Calculated properties

formula  case  theory  remark  result
amorphous HfO2 between W(110) electrodes with 6.2 more O per nm²  W atom (bonded to 1 N at 2.08 Å, 1 O at 2.37 Å and 6 W at 2.65 to 3.23 Å; bonded to the added N; in the electrode's outer plane) at N on O's site (1.3 Å outside the electrode's outer plane) in a stack  DFT (r2SCAN)  one small model of the interface; the stack has a lower, rebuilt form  Bader charge of W (ground state) 0.48 e
W atom dissolved interstitially in amorphous LaAlO3  for q = +3, averaged over cells with only the lowest-energy site of each counted  DFT (r2SCAN)  a learned potential made the glass  Bader charge of W 1.79 e; net spin moment 1 μB
clean Pd(111) surface  W atom (in F5W; bonded to 5 F, and to 3 Pd of the surface) of the adsorbed product of the step WF6 → WF5* + F*, adsorbate coverage of 0.95 per nm²  r2SCAN on r2SCAN+rVV10 geometries  the product may have lower forms  Bader charge of W (ground state) 2.85 e; Bader charge of W (with the core hole, counting its charge) 2.45 e; adsorbate's gain of Bader electrons with the core hole (which overstates the charge transfer) 1.20
clean W(110) surface  surface W atom (bonded to 10 W, and to C of the adsorbate; level with the adsorbate-free surface's top heavy atom; one of 2 alike) beside the adsorbed product of the step CoCp2 → Co(C5H5)* + C5H5*, adsorbate coverage of 0.88 per nm²  r2SCAN on r2SCAN+rVV10 geometries  the product may have lower forms  Bader charge of W (ground state) 0.13 e; Bader charge of W (with the core hole, counting its charge) -0.45 e; range of the initial-state W 4f7/2 shifts over the like atoms (highest less lowest) 0.22 eV